Task: estimate the mBEEF result for Nb2MoWO10 in P-4m2, tetragonal (remark: doubtful: it includes the strain energy of another functional's geometry).
Answer: formation energy -2.51 eV per atom

Q: What does GLLB-SC give for SrS3 in Aea2 (+2.4% biaxial strain in the (001) plane, other dimensions held)?
A: The hole effective mass (harmonic mean over directions) is 0.916 mₑ.

Task: estimate the LDA result for Ba2Ag3Se2S2 in I4/mmm.
Answer: mean density of states in a window of roughly ±0.2 eV centred on EF 0.252 states/eV per atom

Q: What does PBEsol give for KGaSe2 in I-42d, tetragonal (fixed KInSe2 cell)?
A: The hole effective mass (harmonic mean over directions) is 0.592 mₑ.

Q: What does PBEsol give for Au2HgSiSe4 in Pmn2_1, orthorhombic?
A: The atomic volume is 24.6 Å³/atom.

Task: estimate the evGW0@r2SCAN result for PbSbAsO6 in P312, trigonal.
Answer: calculated Eg^dir 4.902 eV

Q: What does r2SCAN give for NbMo2SiC4 in P3m1, trigonal (P3m1 ordered phase, 30% dissimilar pairs)?
A: The atomic volume is 12.6 Å³/atom.

Task: estimate the PET-OMat-S (machine-learned potential) result for Sc2YAlN4 in Cmm2, orthorhombic.
Answer: atomic volume 11.9 Å³/atom

Task: estimate the r2SCAN result for Au2CdGeS3Te in Cm, monoclinic.
Answer: atomic volume 24.9 Å³/atom

Task: estimate the MACE-MPA-0 (machine-learned potential) result for Pt4Ag3Sn in I4/mmm, tetragonal.
Answer: bulk elastic modulus 140 GPa

Task: estimate the MS2 result for Sn2GePb in P-6m2, hexagonal (remark: doubtful: it includes the strain energy of another functional's geometry).
Answer: formation energy 0.16 eV per atom

Task: estimate the r2SCAN result for Ga2Al4P5As in Cm (+3% biaxial strain in the (001) plane).
Answer: longest Ga–neighbour distance in the first coordination sphere 2.458 angstrom and strain perpendicular to the (001) plane -2.214 %

Q: What does PET-MAD-S 1.6+D3(BJ) (machine-learned potential) give for C6H3I3 in P2_12_12_1, orthorhombic (under 4.5 GPa pressure)?
A: The softest optical mode frequency at q = 0 (negative if unstable) is 36.77 1/cm.

Q: What does r2SCAN+D3(BJ) give for ZrTaSnS6 in Cm, monoclinic (biaxially strained by +0.5% in the (001) plane)?
A: The longest Sn–neighbour distance in the first coordination sphere is 2.632 angstrom and the strain perpendicular to the (001) plane is -0.366 %.

Q: What does mBEEF give for PuNi5 in P6/mmm, hexagonal (biaxially strained by +0.5% in the (0001) plane)?
A: The mean density of states in a window of roughly ±0.2 eV centred on EF is 1.890 states/eV per atom, the DOS spin polarization near EF is 46.80 % and the highest spin moment of any atom is 4.939 μ_B.

Q: What does HSE06 give for Ga2Al2BAs5 in R3m, rhombohedral (uniaxial strain ε = -1.2% along [0001])?
A: The unit cell dimension a is 3.905 angstrom, the c lattice constant is 47.42 angstrom, the crystal density is 4.604 g/cc, the mean nearest-neighbor separation is 2.331 angstrom, the distance from arsenic to the closest atom in its first coordination shell is 2.054 angstrom and the longest As–neighbour distance in the first coordination sphere is 2.447 angstrom.